The (210) surface of Zr5Ni4Al (space group P4/m) (no spin) was studied in r²SCAN, where its surface energy per unit area equals 2.05 J m⁻².

Within r2SCAN's bands fitted to HSE06's (with spin-orbit coupling), Cd3Te2S (space group P3m1) is found to have a band gap used in the calculation (HSE06 with spin-orbit coupling) of 0.69 eV.

In2GeS (space group I-42d) was studied in r²SCAN, where its bulk elastic modulus equals 52 GPa.

Within r²SCAN, Mg5OS4 (space group I-4m2) is found to have an E_f of -1.82 eV per atom.

Within r2SCAN+DMFT at 600 K with J = 1.1 eV and a fixed double counting, Zr2MnFe3 (space group R-3m, no. 166) (j: 1.1, double counting: fixed, bands: r2scan, kelvin: 600) is found to have a relative resistivity variation (assumed scattering rate 1/τ → 0.1/τ) of 3 %, a DMFT-calculated S²/ρ in the PM phase at 600 K of 0.1 μW/(cm K²) and a κel (DMFT, PM phase, T = 600 K) of 11.2 W/m-K.

Ni3S4 (space group Fd-3m) was studied in r²SCAN, where its total magnetic moment per atom equals 0.04 μ_B/atom.

Within r2SCAN, with independent particles, Ni3Si (space group Pm-3n) is found to have a film extinction coefficient at 365 nm of 2.20 and a real part of the film's complex refractive index at 365 nm of 1.99.

Within r²SCAN, L21 MgNi2Sb is found to have a smallest eigenvalue of the plasma frequency tensor of 5.72 eV, an intermediate principal plasma energy normalized to the largest of 1, a solar-weighted absorptance of a planar surface of 44 %, a visible light transmittance of a film 10 nm thick of 18 %, a plasmonic FOM (−Re ε/Im ε) at 633 nm of 0.00 and a reflectance (633 nm) of 55 %.